First-principles data

crystal & symmetry & system & method & E_vac − E_VBM [eV] \\
\hline
Y2Sc3AlN6 (0 1 0) surface & C2/m & d_slab = 9.7 Å & r²SCAN & 2.84 \\